Calculated properties

When an F atom (in a molecule with no bond to the surface; bonded to S; F-S 1.57 Å) of intact adsorbed SF4 on non-crystalline Al2O3 carrying 7.2 OH per nm² of surface (adsorbed at a surface density of 0.90 × 10¹⁴ per cm²) is calculated with PBEsol ΔSCF on r2SCAN+rVV10 geometries (remark: not checked against measurements; one small patch, and a learned potential made the glass; the surface is metastable, as it has a lower form; partly dissociated, with a bond stretched by over 18%; at best metastable, as a reacted form is lower; less sure, as electrons probably drifted into a level that the hole pulls down), the F 1s BE relative to that of F bound to S in SF4 vapor (1.66 Å from the adjacent heavy atom) is 0.98 eV.
When an F atom (in C5HF6O2, which has no bond to the surface; bonded to C; one of 6 alike) of reacted hexafluoroacetylacetone (enol) (split into C5HF6O2 (with no bond to the surface) and H (on N)) on (3NH2 + NH3)/AlN(0001) with one adsorbate on each top-layer Al (adsorbed at a surface density of 1.00 × 10¹⁴ per cm²) is calculated with PBEsol ΔSCF on r2SCAN+rVV10 geometries (remark: not checked against measurements; the slab has an unscreened polarization field; other products may be lower), the ΔEB(F 1s) vs. Hhfac(g) (F bound to C, 1.34 Å from its heavy neighbor) is -2.64 eV.
When an F atom (in C2F3O2; bonded to C; one of 3 alike) of reacted CF3COOH (split into C2F3O2 (on Si) and H (on O)) on dried amorphous SiO2 surface with strained, exposed Si and a free OH density of 1.4 nm⁻² (adsorbed at a surface density of 0.69 × 10¹⁴ per cm²) is calculated with HSE06 ΔSCF on r2SCAN+rVV10 geometries (remark: not checked against measurements; one small patch, and a learned potential made the glass; the surface is metastable, as it has a lower form; other products may be lower), the F 1s core-electron binding energy shift (ΔCEBE) relative to F bound to C in an isolated CF3COOH molecule is -0.39 eV.
We ran HSE06 ΔSCF on r2SCAN+rVV10 geometries on an F atom (in C2F3O2; bonded to C; one of 3 alike) of reacted CF3COOH (split into C2F3O2 (on Si) and H (on Si)) on bare Si(100), with buckled dimers (p(2×2)) (coverage 0.85 per nm²) (remark: not checked against measurements; other products may be lower) and found that its F 1s core-electron binding energy shift (ΔCEBE) relative to F bound to C in an isolated CF3COOH molecule is -2.14 eV.
When interstitial F next to interstitial H in diamond-cubic Ge (Fd-3m) (at the measured lattice, charge 0, atom: F with 1 Ge at 1.90 Å, part of the defect) is calculated with HSE06 ΔSCF on r2SCAN geometries (remark: such values missed their lab check, which had only other elements; one k-point can split like atoms by about 0.3 eV), the F 1s XPS chemical shift vs. interstitial F (q = -1) is 1.72 eV.
When an F atom (bonded to C; one of 2 alike) of intact adsorbed CF2 on pristine RuAl(110) (adsorbed at a surface density of 1.00 × 10¹⁴ per cm²) is calculated with PBEsol ΔSCF on r2SCAN+rVV10 geometries (remark: not checked against measurements; at best metastable, as a reacted form is lower), the F 1s XPS chemical shift referenced to F bonded to C in the free CF2 molecule after addition of the adsorbate-free surface's work function is -5.39 eV.
When an F atom (bonded to Si; one of 2 alike) of intact adsorbed SiF2 on pristine NiAl(110) (adsorbed at a surface density of 1.08 × 10¹⁴ per cm²) is calculated with r2SCAN ΔSCF on r2SCAN+rVV10 geometries (remark: not checked against measurements), the F 1s XPS chemical shift referenced to F bonded to Si in the free SiF2 molecule after addition of the adsorbate-free surface's work function is -2.89 eV, the initial-state contribution to the F 1s core-level shift relative to F bonded to Si in gas-phase SiF2, with the work function of the adsorbate-free surface added is -0.13 eV and the final-state component ΔE_final of the F 1s shift from F bonded to Si in SiF2 gas, after addition of the work function of the surface without adsorbate is -2.76 eV.
We ran PBEsol ΔSCF on r2SCAN+rVV10 geometries on an F atom (bonded to Mo, and to Ir of the surface; one of 2 alike) of intact adsorbed MoF6 on Ir(111)-(2×2) with 0.25 ML of O in fcc sites (adsorbed at a surface density of 0.98 × 10¹⁴ per cm²) (remark: not checked against measurements; partly dissociated, with a bond stretched by over 18%; a bond of the surface opens) and found that its F 1s XPS chemical shift referenced to F bonded to Mo in the free MoF6 molecule after addition of the adsorbate-free surface's work function is -4.35 eV.
We ran PBEsol ΔSCF on r2SCAN geometries on the complex formed by substitutional copper on the zinc site and substitutional fluorine on the oxygen site in wurtzite ZnO (charge 0, atom: F with 3 Zn at 2.06 to 2.08 Å, part of the defect) (remark: such values missed their lab check, which had only other elements) and found that its F 1s binding energy minus that of fluorine substituting for oxygen in charge state +1 is -0.68 eV.
We ran PBEsol ΔSCF on r2SCAN+rVV10 geometries on an F atom (bonded to Ga of the surface) of reacted HF (split into F (on Ga) and H (on N)) on bare GaN(10-10) (coverage 1.01 per nm²) (remark: not checked against measurements; other products may be lower) and found that its F 1s core-electron binding energy shift (ΔCEBE) relative to F bound to H in an isolated HF molecule is -5.56 eV.
We ran r2SCAN ΔSCF on r2SCAN+rVV10 geometries on an F atom (in C4F3; bonded to C; one of 3 alike) of reacted hexafluorobutadiene (split into C4F3 (on Si and Ti) and 3 × F (on Ti)) on clean C54-TiSi2(001) (adsorbed at a surface density of 0.64 × 10¹⁴ per cm²) (remark: not checked against measurements; the thin slab distorts; the surface is metastable, as it has a lower form; other products may be lower) and found that its F 1s XPS chemical shift from F in the 1.31 Å F–C bond of gas-phase C4F6 (work function of the adsorbate-free surface added) is -4.85 eV, its initial-state part of the F 1s shift (relative to F bonded to C in gaseous C4F6, 1.31 Å from its heavy neighbour, after adding the adsorbate-free surface's work function) is -1.89 eV and its final-state (screening) part of the F 1s shift (relative to F bonded to C in gaseous C4F6, 1.31 Å from its heavy neighbour, after adding the adsorbate-free surface's work function) is -2.96 eV.
When the complex formed by substitutional chlorine on the oxygen site and interstitial fluorine in monoclinic ZrO2 (P21/c) (charge +2, on the O site with 3 Zr at 2.05 to 2.16 Å, atom: F with 3 Zr at 2.21 to 2.38 Å, 5 O at 2.42 to 2.66 Å and 1 Cl at 2.53 Å, part of the defect) is calculated with PBEsol ΔSCF on r2SCAN geometries (remark: such values missed their lab check, which had only other elements), the F 1s binding energy minus that of fluorine substituting for oxygen in charge state +1 is -0.68 eV.